Simulation summary

At the PBEsol level, NbZrC₂ in P3m1 shows a density of states within about 0.4 eV of the Fermi level of 0.313 states/eV per atom.
At the MACE-MPA-0 (machine-learned potential) level, ZnPtAs₂ in R3m shows a lowest optical phonon at the zone centre (negative if imaginary) of 37.47 cm⁻¹.
At the PBEsol level, SnSiC₂ in R3m (+2.4% equibiaxial strain in (0001)) shows a lowest optical phonon at the zone centre (negative if imaginary) of 168.2 cm⁻¹.
According to PBE, a 2D sheet of InSbSeTe₂ (with the lattice vectors of BiSbSeTe₂) (remark: doubtful) has an ionization energy of 5.4 eV.
At the LAK level, TiNb₂TaC₄ in P2/m (+3% strain applied along the [100] axis) shows a density of states within about 0.2 eV of the Fermi level of 0.331 states/eV per atom.
According to r2SCAN, Si₄C₃Ge in Amm2 (uniaxial strain ∥ [010]: +2.4%, transverse dimensions constant) has a density of states within about 0.2 eV of the Fermi level of 0.097 states/eV per atom, an energy relative to the unstrained cell of 6.701 meV/atom and a uniaxial stress, positive in tension of 7.017 GPa.
According to PBEsol, monoclinic ZrO2 in P21/c (+1.6% biaxial strain in the (010) plane, other dimensions held) has an energy relative to the unstrained cell of 6.921 meV/atom and a mean in-plane stress, positive in tension of 6.164 GPa.
At the r2SCAN level, TiSiO4 in C2/m (+3% uniaxial strain along [010]) shows a volume of 10 Å³/atom.
At the PBE0@PBE level, BaSrHfZrO6 in P4/nmm shows a calculated band gap of 6.0 eV.
According to r2SCAN, NaMgF3 in Pnma (+2.25% biaxial strain in the (001) plane, other dimensions held) has a static permittivity of 8.
At the LDA level, WHfS2Se2 in Pm (on the lattice of WMoS2Se2) shows a density of states within about 0.4 eV of the Fermi level of 0.557 states/eV per atom.
According to HSE06@PBE, a 2D sheet of Bi₄SeTe₅ (remark: doubtful) has an electron affinity of 4.5 eV.
According to PBE, InCu₇O₄ in P2/m has a lattice constant a of 4.421 Å, a lattice constant b of 5.939 Å, a lattice constant c of 6.834 Å, a density of 5.855 g/cm³, a mean distance to the nearest neighbour of 1.919 Å and a β of the conventional cell of 99.70 °.
According to r2SCAN, yttrium niobate in P4̄m2 (P = 5 GPa) has a hole mass (harmonic mean over directions) of 1.364 m_e.
According to Stillinger-Weber (force field), ZnHg₅S₆ in Pm has a volume of 24 Å³/atom.
At the PBEsol level, Ba₂TiPbO₆ in P4/mmm shows an energy of formation of -2.5 eV/atom.